Computed values

| crystal | symmetry | system | theory | remark | result |
|---|---|---|---|---|---|
| Cu2 Hf1 P2 | P-3m1, No. 164 | (0001) surface, 12.1 Å thin film | r²SCAN | - | density of states within about 0.2 eV of the Fermi level 0.140 states/eV per atom |
| Cl2 Cs1 F1 Hg1 | P2_1/m, No. 11 | (0 1 0) surface, 6.7 Å thin film | HSE | doubtful: the cells may differ in a second way, such as a distortion that only some of them made, so their differences needn't come from the stated change | computed band gap 4.29 eV |
| Ni4 Zn1 | I4/m, No. 87 | (1 1 0) surface, 11.7 Å thin film | GGA-PBEsol | - | work function 4.61 eV |
| In5 Mg1 O8 | F-43m, No. 216 | - | AM05 | doubtful: it includes the strain energy of another functional's geometry | formation energy -1.66 eV/atom |
| O8 Si1 Ti1 Zr2 | Cmm2, No. 35 | neutral missing Zr atom (site 2 of 2), pure-element reservoirs, 48-atom supercell | WC | doubtful: it includes the strain energy of another functional's geometry | formation energy 14.91 eV |
| S1 Se3 Te2 Zr3 | P3m1, No. 156 | Nb substitutional on Zr (site 3 of 3), 1-in-12 replacement | r2SCAN+rVV10+SOC | doubtful: it includes the strain energy of another functional's geometry | substitution energy 2.57 eV |
| Hg2 Mg1 Te5 Zn2 | Imm2, No. 44 | (1 0 0) surface, 4.4 Å thin film | SevenNet-0 (machine-learned potential) | - | surface energy 0.12 J/m2 |
| Hf4 S1 Te9 Zr1 | Cm, No. 8 | - | r2SCAN+D3(BJ) | - | volume 30.2 Å³/atom |